{"formula": "(112̄0) hexagonal YScCS surface", "sg": "P6₃mc", "case": "d_slab = 3.5 Å", "xc": "r2SCAN", "E_vac − E_VBM [eV]": 3.72}
{"formula": "HfPtGe", "sg": "P-62m", "case": "(10-10) surface, 11.6 Å film", "xc": "PET-OMat-S (machine-learned potential)", "surface energy σ [J/m²]": 1.85}
{"formula": "Na2RuF6", "sg": "P-31m", "case": "neutral Ru-on-Na antisite, 27-atom cell", "xc": "BEEF-vdW", "N(E) within ~0.4 eV of E_F [states/eV per atom]": 0.429, "spin polarization near the Fermi level [%]": -88.21, "total spin magnetic moment of the cell [Bohr magnetons]": 5, "largest on-site spin moment [Bohr magnetons]": 1.197}
{"formula": "tetragonal W₂Ir₉Pd intermetallic", "sg": "P4/mmm", "case": "neutral iridium antisite on the tungsten site, supercell size: 48 atoms, reference: pure elements", "xc": "r2SCAN", "formation enthalpy [eV]": 1.81}
{"formula": "tetragonal magnesium cadmium oxide MgCd₄O₅", "sg": "I4̄", "case": "sulfur substitutional on oxygen (next to 4 Cd), on 1 of 20 sublattice sites", "xc": "HSE06", "calculated maximum bandgap in the neighbourhood of the Fermi energy [eV]": 1.572, "calculated E_gap (HOMO-LUMO) [eV]": 1.572}
{"formula": "(100) tetragonal rubidium calcium antimonide RbCaSb surface", "sg": "P4/nmm", "case": "d_slab = 8.0 Å", "xc": "r2SCAN", "electron affinity χ [eV]": 2.44}
{"formula": "(100) orthorhombic zirconium tantalum nitride ZrTaN₃ surface", "sg": "Pnma", "case": "d_slab = 5.7 Å", "xc": "PBEsol", "electron affinity χ [eV]": 4.40}
{"formula": "Zr3AlC2 MAX phase", "sg": "P63/mmc", "case": "S substituting for C, 1 in 12", "xc": "r2SCAN", "N(E) within ~0.4 eV of E_F [states/eV per atom]": 0.286}
{"formula": "tetragonal rubidium oxide RbO₈", "sg": "P4/mmm", "xc": "r2SCAN+D3(BJ)", "lattice parameter a [angstrom]": 5.063, "lattice parameter c [angstrom]": 5.409}
{"formula": "trigonal Ti₈Al₂CN₅", "sg": "P3̄m1", "case": "oxygen substitutional on nitrogen (site 3 of 3), 5% O substitution", "xc": "r2SCAN", "lattice parameter a [angstrom]": 2.992, "lattice parameter c [angstrom]": 23.43, "mean distance between the dopant and its 6 nearest neighbours [angstrom]": 2.189, "atomic volume change ΔΩ/Ω_0 [%]": 0.106}
{"formula": "orthorhombic TaCuZn₂ intermetallic", "sg": "Cmmm", "xc": "r2SCAN", "N(E) within ~0.4 eV of E_F [states/eV per atom]": 0.356, "Voigt–Reuss–Hill shear modulus [GPa]": 67.54, "Young's modulus (Voigt–Reuss–Hill average) [GPa]": 176.5, "Poisson's ratio (Hill)": 0.307, "isotropic aggregate V_P [km s⁻¹]": 4.684, "speed of sound (shear waves, polycrystal) [km s⁻¹]": 2.472}
{"formula": "(101̄1) rhombohedral tin antimonide SnSb₃ surface", "sg": "R3̄m", "case": "d_slab = 12.3 Å", "xc": "HISS+SOC", "remark": "doubtful", "N(E) within ~0.2 eV of E_F [states/eV per atom]": 0.285}
{"formula": "hexagonal magnesium hafnium carbide MgHf₂C", "sg": "P6₃/mmc", "xc": "r2SCAN+rVV10", "N(E) within ~0.4 eV of E_F [states/eV per atom]": 0.580}
{"formula": "monoclinic indium tantalum niobium oxide In₄Ta₃NbO₁₆", "sg": "C2", "xc": "MACE-MPA-0 (machine-learned potential)", "B_0 [GPa]": 155}
{"formula": "tetragonal vanadium chromium telluride V₄CrTe₄", "sg": "I4/m", "xc": "r2SCAN", "mean atomic volume [Å³/atom]": 20.6}
{"formula": "InAsS3", "case": "P substituting for As in a sheet, 1 in 4", "xc": "HSEsol", "calculated maximum bandgap in the neighbourhood of the Fermi energy [eV]": 1.345, "calculated E_gap (HOMO-LUMO) [eV]": 1.345}
{"formula": "rhombohedral lithium iridium silver oxide LiIr₂AgO₆", "sg": "R3", "case": "neutral vacant iridium site (site 1 of 2), supercell size: 40 atoms, reference: pure elements", "xc": "r2SCAN", "remark": "doubtful: it includes the strain energy of another functional's geometry", "formation enthalpy [eV]": 2.28}
{"formula": "(001) monoclinic indium gallium aluminum oxide InGaAl₂O₆ surface", "sg": "C2/c", "case": "d_slab = 5.2 Å", "xc": "r2SCAN+D3(BJ)", "electron affinity χ [eV]": 4.92}
{"formula": "AuPd2InSn2", "sg": "P-3m1", "case": "(10-10) surface, 11.9 Å film", "xc": "PET-OMat-S (machine-learned potential)", "surface energy σ [J/m²]": 0.59}
{"formula": "titanium bismuth phosphide Ti₆Bi₂P", "case": "thin (101̄0)-oriented layer, ca. 12 Å thick, in the ordered crystal's own setting, outermost Ti sites occupied by Sc", "xc": "LDA", "N(E) within ~0.2 eV of E_F [states/eV per atom]": 1.001, "largest on-site spin moment [Bohr magnetons]": 0.001}
{"formula": "monoclinic GeBi₄S₇", "sg": "Cm", "case": "antimony substitutional on bismuth (site 2 of 4), on 1 of 12 sublattice sites", "xc": "SevenNet-0 (machine-learned potential)", "remark": "doubtful: it includes the strain energy of another functional's geometry", "substitutional energy [eV]": 0.11}
{"formula": "cubic uranium arsenide U₃As₄", "sg": "I4̄3d", "case": "neutral carbon interstitial, supercell of 28 atoms, under arsenic-rich conditions", "xc": "HSE06", "remark": "doubtful: it includes the strain energy of another functional's geometry", "formation enthalpy [eV]": 1.04}
{"formula": "(010) monoclinic Al₂Si₂O₇ surface", "sg": "P2₁/c", "case": "d_slab = 14.0 Å", "xc": "PBEsol", "electron affinity χ [eV]": 3.66}
{"formula": "tetragonal strontium scandium iridium germanide Sr₂ScIr₄Ge₃", "sg": "P4̄m2", "case": "neutral scandium antisite on the iridium site (site 1 of 3), 30-atom simulation cell", "xc": "rMS-RPBEl", "N(E) within ~0.4 eV of E_F [states/eV per atom]": 0.486}